DFT results

Bi₂PbTe₄(401̄) (No. 15)
functional: r2SCAN+rVV10
γ_surf: 0.3 J m⁻²

Ni2V8O15 (C2/c), (113) surface
functional: r²SCAN
γ_surf: 1.3 J m⁻²

SnHf₂O₂ (No. 139)
functional: Meep, on r2SCAN
wire-grid polarisation extinction ratio for 365 nm light: 32.0 dB
pass-axis transmittance of the wire grid at 365 nm: 64 %

GdW2O6N (Pa-3)
functional: r²SCAN
volumetric mass density: 4.76 g/cm3
energy relative to competing phases: 53 meV per atom
atomization energy per atom: 6.61 eV/atom

Ru₂TiSc (No. 225)
functional: GGA-PBEsol
volumetric mass density: 8.21 g/cm3
energy relative to competing phases: 22 meV per atom
density of states at the Fermi energy: 0.51 per eV per atom

Cr₂C(110) (No. 60)
functional: r²SCAN
electron work function: 3.7 eV

AlGaMn₂Si₂ (No. 99)
functional: r²SCAN
volumetric mass density: 6.09 g/cm3
energy relative to competing phases: 40 meV per atom
atomization energy per atom: 3.94 eV/atom

Ag₂RaGeO₄ (No. 23)
functional: r²SCAN
computed smallest direct gap: 1.64 eV

TaYB₄ (No. 191), spin-orbit: if heavy
functional: Ziman's formula (on r2SCAN's electron-phonon coupling, with PBEsol's spin-orbit correction)
d ln ρ_e-ph/dT at T = 300 K (r2SCAN, SOC-corrected where applicable): 0.501 % per K

Li₃O₄N (No. 194)
functional: r2SCAN+rVV10
magnetic moment per atom: 0.0 μB per atom

CoNi4Zn2Si8 (I4/m)
functional: r²SCAN
ΔH_f: -0.4 eV/atom

Ta4CN3 (P-6m2), spin-orbit: if heavy
functional: the Boltzmann equation for a metal (r2SCAN, scaled by Ziman's formula, with PBEsol's spin-orbit correction)
electrical resistivity due to phonon scattering at 77 K in the Ziman approximation, using r2SCAN with any correction for spin-orbit interaction: 2.27 μΩ cm

SnTcPa (No. 189)
functional: r²SCAN
maximum local moment m_max: 0.57 μB
saturation magnetization: 0.05 T
absolute value of the spin polarization at E_F: 11 %
magnetic energy difference ΔE = E_other − E_FM (lowest-energy other order): 6.2 meV per magnetic atom

ZnCdMgAs₂ (No. 142)
functional: r2SCAN+rVV10
aa component of the lattice thermal conductivity tensor at 300 K (BTE with r2SCAN force constants): 0.88 W/m·K
r2SCAN lattice thermal conductivity κ_L in the b direction at 300 K from the phonon Boltzmann equation: 0.88 W/m·K
lattice thermal conductivity along the c axis at 300 K (BTE, r2SCAN): 0.76 W/m·K
mean free path above which phonons carry half of the heat at 300 K (Boltzmann transport, r²SCAN): 44.5 nm
isotropic average of the lattice thermal conductivity tensor at 300 K without isotopic disorder (phonon Boltzmann equation, r2SCAN meta-GGA): 0.84 W/m·K
four-phonon scattering rate of heat-carrying phonons normalized to their total rate at 300 K (Boltzmann equation, r2SCAN functional): 11.2 %

Y2Au2In (P4/mbm)
functional: r²SCAN
ΔH_f: -0.9 eV/atom

SnGaAsO₆(101̄2) (No. 149)
functional: r²SCAN
remark: may be polar
γ_surf: 1.4 J m⁻²

Bi₃CuLa₅(101̄2) (No. 193)
functional: GGA-PBEsol
electron work function: 3.2 eV

Sc3HfIr8Al4 (Pm-3m)
functional: r²SCAN
V/N: 15 Å3/atom

Ga₂HgP₃H₃Te (No. 36)
functional: HSEsol
computed bandgap: 2.0 eV

TlCsGe₂Te₄(210) (No. 14)
functional: r2SCAN+rVV10
γ_surf: 0.2 J m⁻²

NbScCa₂O₆ (No. 146)
functional: r²SCAN
K_0: 153 GPa

NbHf₆N₇ (No. 148)
functional: anisotropic Eliashberg theory in r2SCAN
T_c (anisotropic Eliashberg, r2SCAN): 17.3 K

Be₆Mg₉O₄N₇F (No. 1)
functional: GW (G₀W₀@r2SCAN)
computed bandgap: 6.0 eV

LiSr2AlSn2 (Ibam)
functional: GGA-PBEsol
volumetric mass density: 4.51 g/cm3
energy relative to competing phases: -25 meV per atom
density of states at the Fermi energy: 0.20 per eV per atom